Calculated properties

We ran ωB97M-V//r2SCAN+rVV10 on the reaction C5H7O2* + H2 → Hacac + H* at a full inhibitor layer of acetylacetone (enol) (bound by Hacac + OH* → C5H7O2* + H2O; 3.3 per nm²) on a-HfO₂ (6.7 OH/nm²) (1.19 nm² cell) (remark: r2SCAN+rVV10 missed its lab check on layers' densities and losses; one patch of a glass that a learned potential made) and found that its reaction energy to the fully separated products, referenced to the separated reactants is 2.68 eV.

When orthorhombic antipolar Hf₀.₅Zr₀.₅O₂ (space group No. 61, Pbca) containing germanium on 6.25% of its cation sites (clamped to the polar phase's (001) plane at 0% biaxial strain, in its own lowest orientation, one quasi-random Hf15Zr15Ge2O64 cell) is calculated with HSE06 on r2SCAN+rVV10 geometries (remark: not checked against measurements), the calculated energy gap (counting any defect levels) is 5.08 eV.

When an Al substitutional (AlC) in C (Fd3̄m, no. 227) (charge 0, spin 1/2, about C3v symmetry, nucleus: Al with 4 C at 1.77 to 1.84 Å, part of the defect, 1.84 Å from the atom with the most spin) is calculated with HSE06, the ²⁷Al quadrupolar coupling constant is 22.4 MHz, the η_EFG is 0.00, the Voronoi spin population of the atom is 0.063 electrons, the l = 0 projected spin population in the atom's PAW sphere is -0.003 electrons, the p-orbital spin population in the atom's PAW sphere is 0.057 electrons and the atomic d spin population ρd (PAW sphere) is 0.026 electrons.

When monoclinic (P21/c) ZrO2 with Ga on 6.25% of the cation sites, Sc on 6.25% of the cation sites and compensating vacancies on 3.12% of the O sites (stress-free, one quasi-random Zr28Ga2Sc2O62 cell) is calculated with r2SCAN+rVV10, the Q_Bader(Ga), mean is 1.99 e, the Q_Bader(Zr), mean is 2.68 e, the Q_Bader(Sc), mean is 2.13 e and the Q_Bader(O), mean is -1.34 e.